the first-order saddle point on the gas-phase ligand-exchange pathway from AlF3 + SiH2Cl2 to AlClF2 + SiH2ClF (singlet pathway) was studied in ωB97X-D3(BJ), where its distance between the Si and F atoms of the bond being made equals 1.85 Å and its Mayer bond order of the incipient Si···F bond equals 0.56.

Within ωB97X-D3(BJ), gaseous SiF2ClBr⁺ (doublet, cation of: bromochlorodifluorosilane) is found to have a center-to-ligand Si-F separation of 1.545 Å, a Si–Cl separation of 2.000 Å, a Si–Br separation of 2.269 Å, a bond angle ∠(Br–Si–Cl) of 87 °, a bond angle ∠(Br–Si–F) of 110 ° and a bond angle ∠(Cl–Si–F) of 116 °.